Compound  Case  Method  Remark  Result
BAs (F-43m) with 6.25% of the B atoms replaced by Si (2.3×10²¹ cm⁻³)  periodic array of neutral dopants, at the undoped r2SCAN lattice, no spin-orbit coupling  r²SCAN  the same calculation in HSE06 missed its lab check  electron effective mass from the plasma frequency (undoped host, rigid bands, same n) 0.404 m_e; unscreened plasma energy Ep for an equal density of conduction electrons in the frozen band structure of the undoped crystal 2.79 eV
BAs (F-43m) with Sn on 1.56% of the B sites (5.7×10²⁰ cm⁻³)  periodic array of neutral dopants, at the undoped r2SCAN lattice, no spin-orbit coupling  TASK on r2SCAN geometries  the same calculation in HSE06 missed its lab check  electron effective mass from the plasma frequency (undoped host, rigid bands, same n) 0.312 m_e; unscreened plasma energy Ep for an equal density of conduction electrons in the frozen band structure of the undoped crystal 1.59 eV
AlAs (F-43m) with 6.25% of the Al atoms replaced by Mg (1.4×10²¹ cm⁻³)  periodic array of neutral dopants, at the undoped r2SCAN lattice, no spin-orbit coupling  HSE06 on r2SCAN geometries  this method missed its lab check  m_opt (pristine host, rigid-band model, equal hole density) 0.554 m_e; unscreened plasma energy of the undoped host in the rigid-band approximation at the same hole concentration 1.84 eV
BP (F-43m) with 6.25% of the B atoms replaced by Be (2.7×10²¹ cm⁻³)  periodic array of neutral dopants, at the undoped r2SCAN lattice, no spin-orbit coupling  TASK on r2SCAN geometries  the same calculation in HSE06 missed its lab check  m_opt (pristine host, rigid-band model, equal hole density) 0.403 m_e; unscreened plasma energy of the undoped host in the rigid-band approximation at the same hole concentration 3.03 eV
heavily beryllium-doped InAlP₂ (P-4m2) with 12.5% aluminum-site substitution (1.4×10²¹ cm⁻³)  ordered alloy, periodic array of neutral dopants, at the undoped r2SCAN lattice, no spin-orbit coupling  LAK on r2SCAN geometries  the same calculation in HSE06 missed its lab check  m_opt (pristine host, rigid-band model, equal hole density) 0.733 m_e; unscreened plasma energy of the undoped host in the rigid-band approximation at the same hole concentration 1.60 eV
α-Ga₂O₃:Ge (R-3c) with 1.56% of Ga replaced by Ge (6.5 × 10^20 cm^-3)  periodic array of neutral dopants, at the undoped r2SCAN lattice, no spin-orbit coupling  r²SCAN  the same calculation in HSE06 missed its lab check  electron effective mass from the plasma frequency (undoped host, rigid bands, same n) 0.374 m_e; unscreened plasma energy Ep for an equal density of conduction electrons in the frozen band structure of the undoped crystal 1.55 eV
BP (F-43m) with 6.25% of the P atoms replaced by Te (2.7×10²¹ cm⁻³)  periodic array of neutral dopants, at the undoped r2SCAN lattice, no spin-orbit coupling  r²SCAN  the same calculation in HSE06 missed its lab check  electron effective mass from the plasma frequency (undoped host, rigid bands, same n) 0.443 m_e; unscreened plasma energy Ep for an equal density of conduction electrons in the frozen band structure of the undoped crystal 2.89 eV
S-doped InAlP₂ (P4̅m2), 6.25% S_P, 1.4×10²¹ cm⁻³  ordered alloy, periodic array of neutral dopants, at the undoped r2SCAN lattice, no spin-orbit coupling  TASK on r2SCAN geometries  the same calculation in HSE06 missed its lab check; the sampled k-points may miss some valleys  optical effective mass of the undoped host with the same number of electrons added in a jellium background 0.455 m_e; bare plasma energy of the jellium-doped host at the same electron density 2.03 eV
InAlP2 (P-4m2) with Te on 1.56% of the P sites (3.4×10²⁰ cm⁻³)  ordered alloy, periodic array of neutral dopants, at the undoped r2SCAN lattice, no spin-orbit coupling  r²SCAN  the same calculation in HSE06 missed its lab check; the sampled k-points may miss some valleys  optical effective mass of the undoped host with the same number of electrons added in a jellium background 0.427 m_e; bare plasma energy of the jellium-doped host at the same electron density 1.05 eV
heavily silicon-doped InAlP₂ (P-4m2) with 12.5% aluminum-site substitution (1.4×10²¹ cm⁻³)  ordered alloy, periodic array of neutral dopants, at the undoped r2SCAN lattice, no spin-orbit coupling  r²SCAN  the same calculation in HSE06 missed its lab check; the sampled k-points may miss some valleys  optical effective mass of the undoped host with the same number of electrons added in a jellium background 0.445 m_e; bare plasma energy of the jellium-doped host at the same electron density 2.05 eV
HfS₂, P-3m1 phase, with 2.08% of S replaced by Cl (6.2 × 10^20 cm^-3)  bulk layered crystal, periodic array of neutral dopants, at the undoped r2SCAN+rVV10 lattice, no spin-orbit coupling  r2SCAN on r2SCAN+rVV10 geometries  the same calculation in HSE06 missed its lab check  electron effective mass from the plasma frequency (undoped host, rigid bands, same n) 0.698 m_e; unscreened plasma energy Ep for an equal density of conduction electrons in the frozen band structure of the undoped crystal 1.11 eV
GaP (F-43m) with Si on 6.25% of the P sites (1.5×10²¹ cm⁻³)  periodic array of neutral dopants, at the undoped r2SCAN lattice, no spin-orbit coupling  TASK on r2SCAN geometries  the same calculation in HSE06 missed its lab check  m_opt (pristine host, rigid-band model, equal hole density) 0.461 m_e; unscreened plasma energy of the undoped host in the rigid-band approximation at the same hole concentration 2.15 eV
GaP (F-43m) with S on 1.56% of the P sites (3.9×10²⁰ cm⁻³)  periodic array of neutral dopants, at the undoped r2SCAN lattice, no spin-orbit coupling  TASK on r2SCAN geometries  the same calculation in HSE06 missed its lab check; the sampled k-points may miss some valleys  optical effective mass of the undoped host with the same number of electrons added in a jellium background 0.359 m_e; bare plasma energy of the jellium-doped host at the same electron density 1.22 eV
zinc-doped Si₃Ge (P-4m2) containing 7.5×10²⁰ cm⁻³ of substitutional Zn_Ge (6.25% of that sublattice)  ordered alloy, periodic array of neutral dopants, at the undoped r2SCAN lattice, no spin-orbit coupling  LAK on r2SCAN geometries  the same calculation in HSE06 missed its lab check  m_opt (pristine host, rigid-band model, equal hole density) 0.389 m_e; unscreened plasma energy of the undoped host in the rigid-band approximation at the same hole concentration 2.31 eV
Zr-substituted 2H-WSe₂ (P63/mmc, 4.17% of W replaced, N_Zr = 6.7×10²⁰ cm⁻³)  bulk layered crystal, periodic array of neutral dopants, at the undoped r2SCAN+rVV10 lattice, no spin-orbit coupling  LAK on r2SCAN+rVV10 geometries  the same calculation in HSE06 missed its lab check; the sampled k-points may miss some valleys  optical effective mass of the undoped host with the same number of holes in a jellium background 0.842 m_e; unscreened plasma energy of the undoped host at the same hole concentration with a jellium background 1.48 eV
BAs (F-43m) with 3.12% of the B atoms replaced by Ge (1.1×10²¹ cm⁻³)  periodic array of neutral dopants, at the undoped r2SCAN lattice, no spin-orbit coupling  HSE06 on r2SCAN geometries  this method missed its lab check  electron effective mass from the plasma frequency (undoped host, rigid bands, same n) 0.368 m_e; unscreened plasma energy Ep for an equal density of conduction electrons in the frozen band structure of the undoped crystal 2.07 eV